Task: estimate the rVV10 result for GaSc3Se3Te3 [Pm].
Answer: lowest q = 0 optical phonon frequency ν_opt (minus sign if imaginary) 41.62 1/cm